With r2SCAN, we obtain for ScAl3B4O12 (C2, No. 5) an electronic dielectric permittivity ε_el (r2SCAN meta-GGA) of 3.33.

With r²SCAN+U, we obtain for CrP2O7 (P21) a largest site-resolved magnetic moment of 1.77 μ_B and a magnetization of 0.20 T.